Computed values

perovskite-phase SrTiO3, (001) film clamped to the lattice of LaNiO3, space group I4cm, pseudocubic axes a ≤ b, single domain at 0 K and fixed strain
functional: r2SCAN+rVV10 with PBEsol's Born charges and ε∞
remark: this method missed its lab check; the cell is polar, so this may be a frozen ferroelectric's response; omits the quantum motion that keeps real SrTiO3 non-polar
permittivity between fields of ±1 MV/cm (normal to the film): 51.0
polarization induced by 1 MV/cm (normal to the film, in the stiffer sense): 3.80 μC/cm²
energy density stored at 1 MV/cm (normal to the film, in the stiffer sense): 1.83 J/cm³

anatase-type TiO2 containing 1 oxygen vacancy and 2 Ti-site Al for every 12 formula units, one special quasirandom structure, stress-free, space group P1, ideal anatase axes ordered a ≤ b, monodomain, fixed strain, T = 0 K
functional: r2SCAN+rVV10 with PBEsol's Born charges and ε∞
remark: this method missed its lab check
permittivity between fields of ±1 MV/cm (along b): 39.1
polarization induced by 1 MV/cm (along b, in the stiffer sense): 3.36 μC/cm²
energy density stored at 1 MV/cm (along b, in the stiffer sense): 1.66 J/cm³
polarization induced by 1 MV/cm (along b, in the softer sense): 3.38 μC/cm²
energy density stored at 1 MV/cm (along b, in the softer sense): 1.67 J/cm³

Ruddlesden-Popper-type Sr2TiO4, (001) film biaxially strained by -1%, I4/mmm structure, indexed on the parent RP cell with a ≤ b, single domain, clamped at constant strain, 0 K
functional: LDA
remark: the same calculation in r2SCAN+rVV10 missed its lab check
permittivity between fields of ±1 MV/cm (normal to the film): 19.8
polarization induced by 1 MV/cm (normal to the film): 1.67 μC/cm²
energy density stored at 1 MV/cm (normal to the film): 0.83 J/cm³

perovskite SrHfO3 with 2 N substituting for O and 1 O vacancy per 8 formula units, lowest-energy configuration found, zero stress, space group P1, pseudocubic axes a ≤ b ≤ c, single-domain response at 0 K and constant strain
functional: r2SCAN+rVV10 with PBEsol's Born charges and ε∞
remark: not checked against measurements
permittivity between fields of ±1 MV/cm (along b): 27.7
polarization induced by 1 MV/cm (along b): 2.36 μC/cm²
energy density stored at 1 MV/cm (along b): 1.18 J/cm³

Ruddlesden-Popper-type Sr3Zr2O7, (001) film at +2% biaxial strain, space group Cmc21, the ideal Ruddlesden-Popper cell's axes a ≤ b, single domain at 0 K and fixed strain
functional: r2SCAN+rVV10 with PBEsol's Born charges and ε∞
remark: not checked against measurements; the cell is polar, so this may be a frozen ferroelectric's response
permittivity between fields of ±1 MV/cm (normal to the film): 17.1
polarization induced by 1 MV/cm (normal to the film): 1.42 μC/cm²
energy density stored at 1 MV/cm (normal to the film): 0.71 J/cm³

anatase TiO2:Sc,Cl (1 Sc replacing Ti, 1 Cl replacing O, 8-formula-unit cell), most stable of the configurations tested, unstressed P1 structure, axes as in ideal anatase with a ≤ b, single-domain constant-strain values at 0 K
functional: r2SCAN+rVV10 with PBEsol's Born charges and ε∞
remark: this method missed its lab check; functionals give different space groups; seems to include a switch that may be irreversible; the cell is polar, so this may be a frozen ferroelectric's response
permittivity between fields of ±1 MV/cm (along b): 108
polarization induced by 1 MV/cm (along b, in the stiffer sense): 6.33 μC/cm²
energy density stored at 1 MV/cm (along b, in the stiffer sense): 2.62 J/cm³
polarization induced by 1 MV/cm (along b, in the softer sense): 12.69 μC/cm²
energy density stored at 1 MV/cm (along b, in the softer sense): 2.76 J/cm³

anatase-type TiO2 containing 1 oxygen vacancy and 2 Ti-site Al for every 8 formula units, lowest-energy config. found, stress = 0, SG P-1, ideal anatase axes, a ≤ b, single domain, const. strain, T = 0 K
functional: PBEsol
remark: the same calculation in r2SCAN+rVV10 missed its lab check; the anatase cell is partly reconstructed; a lower form of the anatase cell exists
permittivity between fields of ±1 MV/cm (along b): 23.2
polarization induced by 1 MV/cm (along b): 1.97 μC/cm²
energy density stored at 1 MV/cm (along b): 0.98 J/cm³

rutile-type TiO2, (100) film strained 25% of the way to the lattice of RhO2, space group Pnn2, the ideal rutile cell's axes, single domain at 0 K and fixed strain
functional: PBEsol
remark: the same calculation in r2SCAN+rVV10 missed its lab check; functionals disagree on whether it's polar; the cell is polar, so this may be a frozen ferroelectric's response; undoped rutile TiO2 comes out much too soft
permittivity between fields of ±1 MV/cm (normal to the film): 309
polarization induced by 1 MV/cm (normal to the film): 27.24 μC/cm²
energy density stored at 1 MV/cm (normal to the film): 10.42 J/cm³

Zr-doped SrTiO3 perovskite (3 Zr replacing Ti per 8 f.u.), monodomain at 0 K and constant strain, one unstressed quasi-random configuration, SG P1, pseudocubic lattice parameters a ≤ b ≤ c
functional: LDA
remark: the same calculation in r2SCAN+rVV10 missed its lab check; seems to include a switch that may be irreversible; the cell is polar, so this may be a frozen ferroelectric's response; omits the quantum motion that keeps real SrTiO3 non-polar
permittivity between fields of ±1 MV/cm (along c): 124
polarization induced by 1 MV/cm (along c, in the stiffer sense): 5.90 μC/cm²
energy density stored at 1 MV/cm (along c, in the stiffer sense): 2.89 J/cm³
polarization induced by 1 MV/cm (along c, in the softer sense): 15.84 μC/cm²
energy density stored at 1 MV/cm (along c, in the softer sense): 4.80 J/cm³

TiO2 anatase, (001)-oriented film under -1% biaxial strain, space group I41/amd, axes of the ideal anatase cell with a ≤ b, single domain, 0 K, constant strain
functional: r2SCAN+rVV10 with PBEsol's Born charges and ε∞
remark: this method missed its lab check
permittivity between fields of ±1 MV/cm (normal to the film): 27.8
polarization induced by 1 MV/cm (normal to the film): 2.37 μC/cm²
energy density stored at 1 MV/cm (normal to the film): 1.19 J/cm³

(Y, Al) co-substituted perovskite SrTiO3 (2 Y on Sr sites and 2 Al on Ti sites per 8 formula units), monodomain at 0 K and constant strain, one unstressed quasi-random configuration, SG P1, pseudocubic lattice parameters a ≤ b ≤ c
functional: r2SCAN+rVV10 with PBEsol's Born charges and ε∞
remark: this method missed its lab check; the cell is polar, so this may be a frozen ferroelectric's response; omits the quantum motion that keeps real SrTiO3 non-polar
permittivity between fields of ±1 MV/cm (along a): 88.2
polarization induced by 1 MV/cm (along a, in the stiffer sense): 7.06 μC/cm²
energy density stored at 1 MV/cm (along a, in the stiffer sense): 3.22 J/cm³
polarization induced by 1 MV/cm (along a, in the softer sense): 8.38 μC/cm²
energy density stored at 1 MV/cm (along a, in the softer sense): 3.99 J/cm³

perovskite-phase SrTiO3, (001)-oriented film under -1% biaxial strain, space group I4cm, pseudocubic axes with a ≤ b, single domain, 0 K, constant strain
functional: r2SCAN+rVV10 with PBEsol's Born charges and ε∞
remark: this method missed its lab check; functionals disagree on how polar it is; seems to include a switch that may be irreversible; the cell is polar, so this may be a frozen ferroelectric's response; omits the quantum motion that keeps real SrTiO3 non-polar
permittivity between fields of ±1 MV/cm (normal to the film): 273
polarization induced by 1 MV/cm (normal to the film, in the stiffer sense): 6.89 μC/cm²
energy density stored at 1 MV/cm (normal to the film, in the stiffer sense): 3.13 J/cm³

anatase TiO2 with 3 Ga_Ti + 1 Ga_i per 16 f.u., most stable of the configurations tested, unstressed P1 structure, axes as in ideal anatase with a ≤ b, single-domain constant-strain values at 0 K
functional: r2SCAN+rVV10 with PBEsol's Born charges and ε∞
remark: this method missed its lab check; the cell is polar, so this may be a frozen ferroelectric's response
permittivity between fields of ±1 MV/cm (along b): 72.3
polarization induced by 1 MV/cm (along b, in the stiffer sense): 6.18 μC/cm²
energy density stored at 1 MV/cm (along b, in the stiffer sense): 3.14 J/cm³
polarization induced by 1 MV/cm (along b, in the softer sense): 6.44 μC/cm²
energy density stored at 1 MV/cm (along b, in the softer sense): 3.69 J/cm³

rutile-type TiO2 with 2 Ga and 2 Sb substituted on the Ti sublattice per 8-formula-unit cell, lowest arrangement found, stress-free, space group Cmmm, the ideal rutile cell's axes a ≤ b, single domain at 0 K and fixed strain
functional: PBEsol
remark: the same calculation in r2SCAN+rVV10 missed its lab check; undoped rutile TiO2 comes out much too soft
permittivity between fields of ±1 MV/cm (along c): 106
polarization induced by 1 MV/cm (along c): 9.31 μC/cm²
energy density stored at 1 MV/cm (along c): 4.37 J/cm³

superlattice of alternating (001) layers of anatase TiO2 and GeO2, 1 and 1 cation planes in turn, stress-free, space group I-4m2, the ideal anatase cell's axes a ≤ b, single domain at 0 K and fixed strain
functional: PBEsol
remark: the same calculation in r2SCAN+rVV10 missed its lab check
permittivity between fields of ±1 MV/cm (normal to the layers): 13.1
polarization induced by 1 MV/cm (normal to the layers): 1.08 μC/cm²
energy density stored at 1 MV/cm (normal to the layers): 0.54 J/cm³

perovskite-phase SrHfO3, SG Pnma, relaxed to σij = 0, pseudocubic a ≤ b ≤ c, one domain, 0 K, fixed strain
functional: PBEsol
remark: not checked against measurements
permittivity between fields of ±1 MV/cm (along a): 31.4
polarization induced by 1 MV/cm (along a): 2.69 μC/cm²
energy density stored at 1 MV/cm (along a): 1.34 J/cm³

Ruddlesden-Popper-type Sr5Ti4O13, stress-free, space group Ccce, the ideal Ruddlesden-Popper cell's axes a ≤ b, single domain at 0 K and fixed strain
functional: LDA
remark: the same calculation in r2SCAN+rVV10 missed its lab check; functionals disagree on whether it's polar; the soft mode is very sensitive to the pseudopotentials
permittivity between fields of ±1 MV/cm (along b): 150
polarization induced by 1 MV/cm (along b): 13.18 μC/cm²
energy density stored at 1 MV/cm (along b): 5.15 J/cm³

anatase TiO2:Ta,N (1 Ta replacing Ti, 1 N replacing O, 16-formula-unit cell), lowest arrangement found, stress-free, space group Pm, the ideal anatase cell's axes a ≤ b, single domain at 0 K and fixed strain
functional: r2SCAN+rVV10 with PBEsol's Born charges and ε∞
remark: this method missed its lab check
permittivity between fields of ±1 MV/cm (along b): 60.4
polarization induced by 1 MV/cm (along b, in the stiffer sense): 5.25 μC/cm²
energy density stored at 1 MV/cm (along b, in the stiffer sense): 2.61 J/cm³
polarization induced by 1 MV/cm (along b, in the softer sense): 5.27 μC/cm²
energy density stored at 1 MV/cm (along b, in the softer sense): 2.62 J/cm³

anatase TiO2 with 1 Ba for Ti and 2 Ta for Ti in 16 formula units, lowest arrangement found, stress-free, space group P1, the ideal anatase cell's axes a ≤ b, single domain at 0 K and fixed strain
functional: r2SCAN+rVV10 with PBEsol's Born charges and ε∞
remark: this method missed its lab check; the cell is polar, so this may be a frozen ferroelectric's response
permittivity between fields of ±1 MV/cm (along b): 43.5
polarization induced by 1 MV/cm (along b, in the stiffer sense): 3.67 μC/cm²
energy density stored at 1 MV/cm (along b, in the stiffer sense): 1.82 J/cm³
polarization induced by 1 MV/cm (along b, in the softer sense): 3.86 μC/cm²
energy density stored at 1 MV/cm (along b, in the softer sense): 1.93 J/cm³

rutile-structured TiO2 with 2 gallium substituted for titanium and 1 missing oxygen atom per 8 formula units, single-domain (101) thin film coherent with MoO2, at 0 K and constant strain, energetically preferred among sampled configurations, P1 structure, axes of the rutile parent cell
functional: LDA
remark: the same calculation in r2SCAN+rVV10 missed its lab check; for one orientation of the dopants; undoped rutile TiO2 comes out much too soft
permittivity between fields of ±1 MV/cm (normal to the film): 52.6
polarization induced by 1 MV/cm (normal to the film, in the stiffer sense): 4.56 μC/cm²
energy density stored at 1 MV/cm (normal to the film, in the stiffer sense): 2.30 J/cm³

Ruddlesden-Popper Sr3Ti2O7 with 4 Sr replaced by Pb per 2 formula units, lowest arrangement found, stress-free, space group P-1, the ideal Ruddlesden-Popper cell's axes a ≤ b, single domain at 0 K and fixed strain
functional: LDA
remark: the same calculation in r2SCAN+rVV10 missed its lab check; functionals give different space groups
permittivity between fields of ±1 MV/cm (along c): 99.7
polarization induced by 1 MV/cm (along c): 8.74 μC/cm²
energy density stored at 1 MV/cm (along c): 4.23 J/cm³

anatase TiO2 with 3 Sc_Ti + 1 Sc_i per 12 f.u., most stable of the configurations tested, unstressed P1 structure, axes as in ideal anatase with a ≤ b, single-domain constant-strain values at 0 K
functional: LDA
remark: the same calculation in r2SCAN+rVV10 missed its lab check; the cell is polar, so this may be a frozen ferroelectric's response
permittivity between fields of ±1 MV/cm (along b): 80.2
polarization induced by 1 MV/cm (along b, in the stiffer sense): 6.39 μC/cm²
energy density stored at 1 MV/cm (along b, in the stiffer sense): 2.49 J/cm³
polarization induced by 1 MV/cm (along b, in the softer sense): 7.64 μC/cm²
energy density stored at 1 MV/cm (along b, in the softer sense): 2.62 J/cm³